Simulation summary

Compound  Case  Method  Remark  Result
gaseous IrCl3Br  name: bromotrichloroiridium  r2SCAN-D4//ωB97X-D3(BJ)  not checked against measurements  first VDE of the corresponding monoanion 4.17 eV
gaseous ZrO  name: zirconium monoxide  ωB97M-V//ωB97X-D3(BJ)  not checked against measurements; spin-contaminated  first VDE of the corresponding monoanion 1.18 eV
gaseous CuCl(NH2)  name: amidochlorocopper  B2GP-PLYP-D3(BJ)//ωB97X-D3(BJ)  not checked against measurements; the double hybrid and the other functionals disagree; an electronic state is unsure  first VDE of the corresponding monoanion 4.10 eV
gaseous Ru(PhEt)(cod)  name: (1,5-cyclooctadiene)(ethylbenzene)ruthenium  PBE0-D3(BJ)//ωB97X-D3(BJ)  not checked against measurements; the ion is at best metastable  first VDE of the corresponding monoanion 0.31 eV
gaseous GaMe3(NH3)  name: amminetrimethylgallium  ωB97M-V//ωB97X-D3(BJ)  not checked against measurements; the ion is at best metastable  anion vertical detachment energy (anion consists of loosely bound fragments) 0.77 eV
gaseous ZrBr  name: zirconium monobromide  PBE0-D3(BJ)//ωB97X-D3(BJ)  not checked against measurements  first VDE of the corresponding monoanion 1.04 eV
gaseous Mo(CO)(PF3)  name: carbonyl(trifluorophosphine)molybdenum  CCSD(T)//ωB97X-D3(BJ)  not checked against measurements; spin-contaminated  first VDE of the corresponding monoanion 1.94 eV
gaseous Cu(nacnac)(NH3)  name: ammine(N,N'-dimethyl-2,4-pentanediiminato)copper  B2GP-PLYP-D3(BJ)//ωB97X-D3(BJ)  not checked against measurements; the ion is at best metastable  anion vertical detachment energy (anion consists of loosely bound fragments) 0.26 eV
gaseous RuEt  name: ethylruthenium  CCSD(T)//ωB97X-D3(BJ)  not checked against measurements  first VDE of the corresponding monoanion 0.81 eV
gaseous SOI2  name: diiodooxosulfur  ωB97M-V//ωB97X-D3(BJ)  not checked against measurements; spin-contaminated  first VDE of the corresponding monoanion 4.04 eV
gaseous VF4  name: vanadium tetrafluoride  PBE0-D3(BJ)//ωB97X-D3(BJ)  not checked against measurements  first VDE of the corresponding monoanion 3.87 eV
gaseous BCl3(NHMe2)  name: trichloro(dimethylamine)boron  ωB97M-V//ωB97X-D3(BJ)  not checked against measurements; the ion is at best metastable  anion vertical detachment energy (anion consists of loosely bound fragments) 1.83 eV
gaseous TiCl(NH3)  name: amminechlorotitanium  PBE0-D3(BJ)//ωB97X-D3(BJ)  not checked against measurements  first VDE of the corresponding monoanion 0.63 eV
gaseous ZrI3  name: zirconium triiodide  ωB97M-V//ωB97X-D3(BJ)  not checked against measurements; a ground state's spin is unsure; probably a little low, as the bonds to iodine come out too short  first VDE of the corresponding monoanion 2.00 eV
gaseous OsF4  name: osmium tetrafluoride  B2GP-PLYP-D3(BJ)//ωB97X-D3(BJ)  not checked against measurements  first VDE of the corresponding monoanion 4.19 eV
gaseous FeCl2(CO)3  name: tricarbonyldichloroiron  PBE0-D3(BJ)//ωB97X-D3(BJ)  not checked against measurements  first VDE of the corresponding monoanion 3.64 eV